Simulation summary

ZnRhY2 in P4/mmm, tetragonal was studied in DFT-r2SCAN, where its V/N equals 21.3 Å^3/atom. KLiZnCl4 in P21/m was studied in r²SCAN+rVV10, where its V/N equals 23.9 Å^3/atom. Ag2Au5Al2 in C2/m was studied in DFT-r2SCAN, where its V/N equals 17.3 Å^3/atom. Within r²SCAN+rVV10, Nd2LiCsS4 in Cmcm, orthorhombic is found to have a V/N of 26.5 Å^3/atom. GaPdV2 in P4/mmm, tetragonal was studied in DFT-r2SCAN, where its V/N equals 14.2 Å^3/atom. NbAuAl in P63/mmc was studied in DFT-r2SCAN, where its V/N equals 16.7 Å^3/atom. MoCu2Se4 in I-42m, tetragonal was studied in r²SCAN+rVV10, where its V/N equals 23.2 Å^3/atom. NaCrSnS4 in Pm was studied in DFT-r2SCAN, where its V/N equals 22.1 Å^3/atom. Within DFT-r2SCAN, AlCu2La5 in I4/mcm, tetragonal is found to have a V/N of 28.6 Å^3/atom. Within DFT-r2SCAN, In2Pd3IrLa2 in P3m1, trigonal is found to have a V/N of 21.9 Å^3/atom. CoZnO3 in C2/c, monoclinic was studied in r²SCAN+U, where its V/N equals 10.0 Å^3/atom. Within DFT-r2SCAN, InZn2RuBa in P4/mmm, tetragonal is found to have a V/N of 24.9 Å^3/atom.